compound & symmetry & system & theory & remark & result \\
\hline
homogeneous gas-phase protolytic reaction between SiH$_{4}$ and HI producing SiH$_{3}$I and H$_{2}$ & - & - & r2SCAN-D4//ωB97X-D3(BJ) & - & Δ$_{r}$H(298 K) -66.9 kJ mol⁻¹ \\
methylated a-SiO$_{2}$ slab modeling SiOCH, bearing 2.8 Si-CH$_{3}$ groups and 1.4 OH groups per nm² & - & reaction [C4H10O3Si]H* + Ru(EtCp)2 → [C4H10O3Si]Ru(EtCp)* + EtCpH (Ru(EtCp)2 = bis(ethylcyclopentadienyl)ruthenium) at a full inhibitor layer of butyltrihydroxysilane (bound by Si(nBu)(OH)3 → SiC4H11O3* + H*; 2.8 per nm²), less one molecule per cell,, 1.45 nm² surface unit cell & ωB97M-V//r2SCAN+rVV10 & not checked against measurements; one patch of a glass that a learned potential made; the slab may have a lower form & reaction energy before product desorption, relative to the separated reactants 0.45 eV \\
silicon-doped R3m InGaZnO$_{4}$ with a dopant concentration of 3.1×10²¹ cm⁻³ (25% of the zinc sites) & - & non-SOC calculation, crystal with distinct Ga and Zn layers, ordered array of charge-neutral dopants, undoped lattice constants from r2SCAN & HSE06 on r2SCAN geometries & this method missed its lab check & computed carrier-induced bandgap shift at matched electron density (undoped host, uniform neutralising background) -0.433 eV; shift of the absorption edge to higher energy in the dopant-free host with the same number of extra electrons in jellium 2.531 eV; optical mass m$_{opt}$ with the donors replaced by host atoms and jellium at the same free-electron count 0.707 m_0; bare plasma frequency ω$_{p}$ of the dopant-free host with equally many electrons in jellium 3.46 eV \\
c-Si & - & interstitial Mo ($\mathrm{Mo_{i}}$), charge +1, spin 1/2, about C3v symmetry, nucleus: Si with 4 Si at 2.34 to 2.35 Å, 4.83 Å from the atom with the most spin & DD-PBE0 on HSE06 geometries & sensitive to the k-mesh; rough, as it's sensitive to the k-mesh; the isotropic part lacks core polarization & ²⁹Si isotropic hf coupling (A$_{xx}$ + A$_{yy}$ + A$_{zz}$)/3 -28.8 MHz; anisotropic part b of the silicon-29 hyperfine interaction (where A∥ = a + 2b) -7.40 MHz \\
amorphous InGaZnO$_{4}$ quenched at 270 K/ps & - & Zn atom (bonded to 5 O; to 4 O without the defect; 3.52 Å from the defect) at an O vacancy (charge +2; the missing O was bonded to 1 In, 1 Ga and 1 Zn; nearest metals Zn at 1.7 Å, In at 2.1 Å, Ga at 2.9 Å, Zn at 3.2 Å and Zn at 3.5 Å) & DFT (r2SCAN) & not checked against measurements; a learned potential made the glass; includes a lasting rearrangement of the glass; without the cell's charged background, about 0.2 eV higher per unit of positive charge; with the core hole its sign may differ & initial-state Zn 1s core-level shift (CLS) from the mean Zn binding energy in the defect-free film -0.04 eV; initial-state contribution to the Zn 1s binding energy shift, referenced to the same atom with no defect present 0.07 eV \\
pristine ruthenium (0001) substrate & - & surface Ru atom (bonded to 9 Ru, and to N of the adsorbate; 0.1 Å above the adsorbate-free surface's top heavy atom) beside reacted SiH2(NHtBu)2 (split into C8H21N2Si (on Ru) and H (on Ru)), θ = 0.63 nm⁻² & PBEsol ΔSCF on r2SCAN+rVV10 geometries & its lab check passed, but had no case like this; other products may be lower & Ru 3d5/2 core-electron binding energy (CEBE) from E$_{F}$ on a scale anchored to one measured line 279.83 eV; ruthenium 3d5/2 core-electron binding energy shift (ΔCEBE) from the same level in the substrate -0.16 eV \\
hydroxylated m-HfO$_{2}$($\bar{1}$11) surface (OH coverage: 2.3 nm⁻² terminal, 2.3 nm⁻² bridging) & - & band of the antisymmetric C-H stretch of CH3 bonded to Si (mixed with the antisymmetric C-H stretch of CH3 bonded to N; 5 modes per cell) at the reacting site after the step O-H* + SiMe2(NMe2)2 → O-SiMe2(NMe2)* + HNMe2, 1.3 nm² supercell & r2SCAN+rVV10 & such values missed their lab check in r2SCAN+rVV10; the product may have lower forms & lowest harmonic frequency in the band 3058 cm⁻¹; harmonic wavenumber of the highest mode in the band 3108 cm⁻¹; harmonic frequency (E ⊥ surface) 3081 cm⁻¹; harmonic IR band position for light polarized parallel to the surface 3087 cm⁻¹ \\
CH$_{3}$NC(CH$_{3}$)NCH$_{2}$O on the (111) surface of copper & - & - & r2SCAN+rVV10//rev-vdW-DF2 & the same calculation in rev-vdW-DF2 missed its lab check & ΔE$_{f}$ [CH$_{4}$(g)/NH$_{3}$(g)/H$_{2}$O(g)/H$_{2}$(g) reference] 4.76 eV \\
hexagonal wurtzite GaN with a cation-site Zn fraction of 4.17% and an anion-site O fraction of 4.17% & - & 0 GPa, Ga$_{46}$Zn$_{2}$N$_{46}$O$_{2}$ quasirandom supercell, single configuration, one polar domain & DFT (r2SCAN) & the same calculation in r2SCAN+rVV10 missed its lab check & 33 component of the piezoelectric strain tensor d 2.6 pm/V; 31 component of the piezoelectric strain tensor d -1.3 pm/V; 15 component of the piezoelectric strain tensor d -3.0 pm/V; effective d33,f of a film clamped by its substrate, along c 1.92 pm/V \\
amorphous oxide with a metal composition of In:Ga:Zn = 1:3:2 & - & O atom (bonded to 1 In and 2 Ga; 3.45 Å from the defect) at an O vacancy (charge +2; the missing O was bonded to 2 In, 1 Ga and 1 Zn; nearest metals Ga at 2.1 Å, In at 2.3 Å, Zn at 2.5 Å, In at 2.7 Å and Ga at 3.6 Å) & LAK on r2SCAN geometries & such values missed their lab check; a learned potential made the glass; includes a lasting rearrangement of the glass & ¹⁷O NMR quadrupolar coupling parameter C_Q 4.66 MHz \\
bare α-Al2O3(0001) & - & surface Al atom (bonded to 3 O, and to N of the adsorbate; 0.3 Å above the adsorbate-free surface's top heavy atom) beside intact adsorbed pyridine, coverage 0.73 per nm² & HSE06 ΔSCF on r2SCAN+rVV10 geometries & its calibration, in a metal, may not carry over & E$_{B}$(Al 2p3/2) (adsorbate-free surface E$_{vac}$ = 0, calibrated to one experimental line) 78.10 eV \\
BF$_{3}$ on p(2×1)-O/Mo(110), 0.5 ML O in threefold hollows & - & associative (non-dissociative) adsorption at 0.89 nm⁻² & rev-vdW-DF2 & - & shortest bond from adsorbate B to surface O 1.55 Å \\
adsorbate-free β-Si$_{3}$N$_{4}$(0001) & - & etch step CF4(g) → CF2 (on 1 N) + 2 F (each on 1 Si) (CF4 breaking its C-F bond), surface unit cell of 1.50 nm² & r2SCAN+rVV10 & the surface is metastable, as it has a lower form & r(F-C) at the TS, bond broken 2.22 Å; lower bound on the imaginary frequency of the transition state 83 cm⁻¹ \\
O vacancy near the interface of SiO$_{2}$ on Si$_{0.5}$Ge$_{0.5}$(001) strained to Si & - & at a depth of 4.5 Å in amorphous SiO$_{2}$ from interface 2, 2-fold coordinated by Si & HISS & one site in one model; not converged with the cell's size; the same calculation in HSE06 missed its lab check & defect effective U parameter centered on charge state +1 -1.85 eV \\
monoclinic ZrO2 & P21/c & interstitial N, charge +3 & DFT (r2SCAN) & such values missed their lab check, which had only other elements & initial-state ΔBE(Zr 3d) vs. defect-free crystal (single atom at r = 2.5 Å from defect center) 0.52 eV; initial-state ΔBE(Zr 3d) vs. defect-free crystal (single atom at r = 2.7 Å from defect center) 0.84 eV; ΔE$_{B}$(Zr 3d) relative to the perfect crystal (initial state, mean of 2 atoms 3.0 Å from the defect centre) 0.63 eV; initial-state ΔBE(Zr 3d) vs. defect-free crystal (single atom at r = 3.3 Å from defect center) 0.73 eV \\
orthorhombic zirconium silicide ZrSi$_{2}$(110) surface & Cmcm & outer planes as cut: Si/Zr/Zr/Si at depths of 0.0/0.5/1.3/1.8 Å, axes: 3.7 × 14.8 × 3.7 Å & r2SCAN+rVV10//rev-vdW-DF2 & not checked against measurements & surface formation energy (at mid-range chemical potentials) 2.35 J m-2 \\
gaseous SnCl2Br2 & - & name: dibromodichlorotin & ωB97X-D3(BJ) & - & ZPVE 0.116 eV; harmonic frequency of the softest vibrational mode 70 cm⁻¹; highest harmonic vibrational frequency 416 cm⁻¹ \\
the gas-phase reaction MoO2Br2 + Si(O)(OSiH3)2 → MoO2(OSiBr(OSiH3)2)Br & - & second reactant: a molecular model of a silanone, which is an Si=O; surface modeled: silica & ωB97X-D3(BJ) & - & molar reaction entropy Δ$_{r}$S at T = 298 K and p = 1 bar -179.7 J/(mol K); change in zero-point energy on reaction 5.6 kJ mol⁻¹ \\
the gas-phase dissociative ionization e⁻ + VO(OMe)3 → V(OMe)3⁺ + O + 2 e⁻ & - & - & ωB97M-V//ωB97X-D3(BJ) & not checked against measurements & thermochemical threshold E$_{th}$(0 K) 12.55 eV \\
3C-SiC & F$\bar{4}$3m & B on the C site ($\mathrm{B_{C}}$), 3C polytype, charge 0, spin 1/2, about C1 symmetry, nucleus: Si with 3 C at 1.88 to 1.91 Å and 1 B at 1.93 Å, 1.93 Å from the atom with the most spin & DD-PBE0 on HSE06 geometries & - & local spin population from Voronoi analysis 0.016 electrons \\
reaction MoCl5* + Si* → MoCl4* + SiCl* on Si-terminated hexagonal MoSi2(10-11) & - & - & harmonic transition-state theory on optB88-vdW//rev-vdW-DF2 & the same calculation in rev-vdW-DF2 missed its lab check on barriers; the surface itself rearranges & log10(k$_{f}$/s⁻¹) at 200 °C, per site at unit coverages 1.3; log10(k$_{f}$/s⁻¹) at 300 °C, per site at unit coverages 3.4; log10(k$_{f}$/s⁻¹) at 400 °C, per site at unit coverages 4.8; base-10 logarithm of the per-site reverse rate constant in s⁻¹ at 300 °C and unit coverages -1.2 \\
ReBr$_{3}$ + Br⁺ dissociation channel of isolated ReBr$_{4}$⁺ & - & - & ωB97M-V//ωB97X-D3(BJ) & not checked against measurements & ΔE$_{diss}$(0 K) 6.23 eV \\
gas-phase reaction Cu(acac)2 + HF → CuF(acac) + Hacac & - & acac: acetylacetonato & transition-state theory on r2SCAN-D4//PBE0-D3(BJ) & not checked against measurements; the saddle lies below the separated products; the barrier from the reactants' complex may be much higher & log10(k′/s⁻¹), with k′ the pseudo-first-order rate constant at 100 Pa co-reactant and 200 °C 2.1; log10(k′/s⁻¹), with k′ the pseudo-first-order rate constant at 100 Pa co-reactant and 300 °C 2.3; log10(k′/s⁻¹), with k′ the pseudo-first-order rate constant at 100 Pa co-reactant and 400 °C 2.4 \\
orthorhombic titanium silicide TiSi$_{2}$ & Fddd & off-center S on the Ti site, a < b < c & r2SCAN + defect scattering theory & not checked against measurements & Tr(Δρ$_{0}$)/(3c) (c → 0) 23.9 μΩ cm per at.%; dρ_0,a/dc (c → 0) 22.3 μΩ cm per at.%; b-axis residual resistivity per atomic percent in the dilute limit 25.4 μΩ cm per at.%; c-axis residual resistivity per atomic percent in the dilute limit 24.1 μΩ cm per at.% \\